hexagonal GaN, Si_N center, overall spin moment 1 μB when the defect charge is +2, 2 μB when it is +1, metastable arrangement when it is +1
functional: HISS
remark: it has rearranged away from the named sites; one charge is never the lowest (negative U); the same atoms are lower as another defect; such values missed their lab check
lattice relaxation energy in charge state +2, starting from the relaxed structure of charge state +1: 0.78 eV
Huang-Rhys parameter for charge state +2, from the relaxed geometry of charge state +1: 33
effective vibrational energy ħΩ of the charge +2 state along the +2/+1 configuration coordinate: 20 meV
lattice relaxation energy in charge state +1, starting from the relaxed structure of charge state +2: 0.99 eV
Huang-Rhys parameter for charge state +1, from the relaxed geometry of charge state +2: 37
effective vibrational energy ħΩ of the charge +1 state along the +2/+1 configuration coordinate: 24 meV

monoclinic HfO2 (P21/c), Ir_i center, M_tot = 1 μ_B at q = +4, M_tot = 0 μ_B at q = +3
functional: HISS
remark: an unsure charge correction; such values missed their lab check
lattice relaxation energy in charge state +4, starting from the relaxed structure of charge state +3: 0.92 eV
Huang-Rhys parameter for charge state +4, from the relaxed geometry of charge state +3: 19
effective vibrational energy ħΩ of the charge +4 state along the +4/+3 configuration coordinate: 40 meV
lattice relaxation energy in charge state +3, starting from the relaxed structure of charge state +4: 0.94 eV
Huang-Rhys parameter for charge state +3, from the relaxed geometry of charge state +4: 20
effective vibrational energy ħΩ of the charge +3 state along the +4/+3 configuration coordinate: 39 meV

quartz (SiO2) (P3221), Sn_Si–Mg_Si, overall spin moment 2 μB when the defect charge is +2, 1 μB when it is +1, metastable arrangement when it is +1
functional: DD-r2SCAN
remark: it has rearranged away from the named sites; the same atoms are lower as another defect; such values missed their lab check
lattice relaxation energy in charge state +2, starting from the relaxed structure of charge state +1: 1.65 eV
Huang-Rhys parameter for charge state +2, from the relaxed geometry of charge state +1: 40
effective vibrational energy ħΩ of the charge +2 state along the +2/+1 configuration coordinate: 35 meV
lattice relaxation energy in charge state +1, starting from the relaxed structure of charge state +2: 1.77 eV
Huang-Rhys parameter for charge state +1, from the relaxed geometry of charge state +2: 36
effective vibrational energy ħΩ of the charge +1 state along the +2/+1 configuration coordinate: 43 meV

beta-Si3N4, Sb_Si center, M_tot = 0 μ_B at q = +1, M_tot = 1 μ_B at q = 0
functional: r²SCAN
remark: one charge is never the lowest (negative U); such values missed their lab check
lattice relaxation energy in charge state +1, starting from the relaxed structure of charge state 0: 1.24 eV
Huang-Rhys parameter for charge state +1, from the relaxed geometry of charge state 0: 28
effective vibrational energy ħΩ of the charge +1 state along the +1/0 configuration coordinate: 40 meV
lattice relaxation energy in charge state 0, starting from the relaxed structure of charge state +1: 1.14 eV
Huang-Rhys parameter for charge state 0, from the relaxed geometry of charge state +1: 25
effective vibrational energy ħΩ of the charge 0 state along the +1/0 configuration coordinate: 39 meV

α-Al2O3, Ru_Al center, overall spin moment 2 μB when the defect charge is -3, 1 μB when it is -4, metastable arrangement when it is -3
functional: DD-r2SCAN
remark: one charge is never the lowest (negative U); an unsure charge correction; from an extrapolated curve; such values missed their lab check
lattice relaxation energy in charge state -4, starting from the relaxed structure of charge state -3: 2.47 eV

diamond cubic Si, F_i–Au_Si, M_tot = 2 μ_B at q = 0, M_tot = 1 μ_B at q = -1
functional: HSE06
remark: it has rearranged away from the named sites; the spin is unsure; such values missed their lab check
lattice relaxation energy in charge state 0, starting from the relaxed structure of charge state -1: 0.23 eV
lattice relaxation energy in charge state -1, starting from the relaxed structure of charge state 0: 0.17 eV

4H-SiC (P63mc), Vac_C–Ti_Si, hk configuration, C(h) and Si(k) sites, total magnetic moment 1 μ_B for q = +1 and 0 μ_B for q = 0
functional: DD-r2SCAN
remark: the spin is unsure; a lower electronic state was found; such values missed their lab check
lattice relaxation energy in charge state +1, starting from the relaxed structure of charge state 0: 0.46 eV
Huang-Rhys parameter for charge state +1, from the relaxed geometry of charge state 0: 9.6
effective vibrational energy ħΩ of the charge +1 state along the +1/0 configuration coordinate: 43 meV
lattice relaxation energy in charge state 0, starting from the relaxed structure of charge state +1: 0.46 eV
Huang-Rhys parameter for charge state 0, from the relaxed geometry of charge state +1: 9.0
effective vibrational energy ħΩ of the charge 0 state along the +1/0 configuration coordinate: 45 meV

monoclinic ZrO2, Vac_O center, O sublattice position coordinated by 4 Zr atoms, mean separation 2.21 Å, total spin magnetization 1 μB (charge state +1), 0 μB (charge state 0), metastable state of the +1 defect
functional: DD-r2SCAN
remark: such values missed their lab check
lattice relaxation energy in charge state +1, starting from the relaxed structure of charge state 0: 0.91 eV
Huang-Rhys parameter for charge state +1, from the relaxed geometry of charge state 0: 21
effective vibrational energy ħΩ of the charge +1 state along the +1/0 configuration coordinate: 36 meV
lattice relaxation energy in charge state 0, starting from the relaxed structure of charge state +1: 0.90 eV
Huang-Rhys parameter for charge state 0, from the relaxed geometry of charge state +1: 20
effective vibrational energy ħΩ of the charge 0 state along the +1/0 configuration coordinate: 36 meV

beta-Ga2O3 (C2/m), Te_O center, O site type: 3 × Ga at mean 1.91 Å, spin polarization 0 μB at q = +4 and 1 μB at q = +3
functional: r²SCAN
remark: the same atoms are lower as another defect; a lower electronic state was found; one charge is never the lowest (negative U); from an extrapolated curve; such values missed their lab check
lattice relaxation energy in charge state +3, starting from the relaxed structure of charge state +4: 1.80 eV

InGaZnO4 (P2/m), Ir_Ga center, ordered-cation model, N↑ − N↓ equivalent to 1 μB at q = +3 and 0 μB at q = +2
functional: r²SCAN
remark: one charge would lose its carrier to a band; from an extrapolated curve; such values missed their lab check
lattice relaxation energy in charge state +3, starting from the relaxed structure of charge state +2: 0.56 eV
Huang-Rhys parameter for charge state +3, from the relaxed geometry of charge state +2: 16

zinc-blende SiGe (F-43m), Y on Si's site, an ordered alloy, net spin 0 μB at charge +1 and 1 μB at charge 0
functional: DD-r2SCAN
remark: a lower electronic state was found; such values missed their lab check
lattice relaxation energy in charge state +1, starting from the relaxed structure of charge state 0: 0.32 eV
lattice relaxation energy in charge state 0, starting from the relaxed structure of charge state +1: 0.15 eV